With PET-OMAD-S (machine-learned potential), we obtain for monoclinic ordered Cs0.75Rb1.25Te (Pm, #6) (remark: without LO-TO splitting) a top zone-centre optical mode of 97 cm-1. Calculations on trigonal ordered PbSi0.25Ge0.75 (P3m1, #156) with AM05 yield a DOS near E_F (about ±0.2 eV) of 0.168 states/eV per atom. Calculations on tetragonal Ni-Au-Zn compound NiAu2Zn (I-4m2, #119) with r²SCAN yield a softest optical mode frequency at q = 0 (negative if unstable) of 107.5 cm-1, a phonon-limited in-plane resistivity ρ_ab at room temperature of 8.154 μΩ-cm, a c-axis electron-phonon resistivity at room temperature of 3.897 μΩ-cm, an electron-phonon interaction constant lambda of 0.186 and an electron mean free path (EMFP) at room temperature of 18.14 nm. With HSE, we obtain for Cd4MgBeS2Se4 (Cm) an average volume per atom of 25.2 Å³/atom. With HSE06+BSE, we obtain for fluorite calcium fluoride an E_b^exc of the direct-exciton ground state of 1.221 eV and a n at 589 nm including e–h interaction of 1.531. Experimentally, it has an exciton binding energy of 1 eV (single crystal, from exciton peak to conduction band bottom, spectra accuracy about 0.6 eV, X-ray emission/quantum yield spectra) and a refractive index of 1.434 (fluorspar, at 589 nm). Calculations on rhombohedral ordered Ge0.75Si0.25 (R3m, #160) with r²SCAN yield an average volume per atom of 22.1 Å³/atom. With SevenNet-l3i5 (machine-learned potential), we obtain for orthorhombic tantalum vanadium carbide TaV2C2 (Immm, #71) a VRH shear modulus G of 103.0 GPa, a Hill Young's modulus E_H of 272.3 GPa, a ν (Hill average) of 0.321, a longitudinal acoustic velocity (polycrystalline average) of 6.638 km s⁻¹, a polycrystalline transverse sound velocity of 3.406 km s⁻¹ and a Debye temperature from elastic wave velocities of 503.6 K. With HSE, we obtain for Sc3InN4 (Cmmm) (+3% biaxial strain in the (001) plane) a calculated E_g (direct) of 1.726 eV. Calculations on monoclinic lanthanum scandate (P21/m, #11) with r²SCAN yield a softest optical mode frequency at q = 0 (negative if unstable) of 103.1 cm-1, a mean phonon thermal conductivity κ_ph at a temperature of 300 K of 5.851 W/m-K and an isotopically pure lattice thermal conductivity κ_pure at room temperature, averaged over x, y and z of 5.853 W/m-K. Calculations on orthorhombic ordered Hf3Te1.5Se0.5 (Amm2, #38) with optB88-vdW yield a DOS near E_F (about ±0.4 eV) of 0.525 states/eV per atom. With WC, we obtain for trigonal lanthanum yttrium oxide La2YO3 (P-3m1, #164) a calculated band gap of 0.00 eV. With r²SCAN, we obtain for In4AuSb5 (Imm2) a mass density of 6.187 g/cm³, an average distance from each atom to its closest neighbor of 2.771 Å, an a of 4.618 Å, a lattice parameter b of 23.05 Å, a c lattice constant of 6.379 Å and an Au-site bond length averaged over the 4 nearest neighbours of 2.674 Å. With HSE06+BSE, we obtain for trigonal barium strontium tantalum oxide Ba3SrTa2O9 (P-3m1, #164) (+2.4% biaxial strain in the (10-10) plane) an E_b^exc of the direct-exciton ground state of 0.708 eV, an E_X (lowest bright state) of 4.495 eV and a n at 589 nm including e–h interaction of 2.125. Calculations on orthorhombic La4P3Pt4Sb (Imm2, #44) with LDA yield a DOS near E_F (about ±0.4 eV) of 0.445 states/eV per atom. With BEEF-vdW, we obtain for Ta2Nb2AsN3 (Pmm2) (+1.6% biaxial strain in the (001) plane) a total energy per atom referenced to zero strain of 10.19 meV per atom and a ⟨σ_∥⟩ (tension positive) of 8.074 GPa. Calculations on rhombohedral vanadium gallium fluoride VGaF6 (R-3, #148) (+2.25% biaxial strain in the (0001) plane, other dimensions held) with GGA-PBEsol yield a maximum site-projected spin moment of 1.616 μ_B, a total energy per atom referenced to zero strain of 2.048 meV per atom and a ⟨σ_∥⟩ (tension positive) of 1.147 GPa.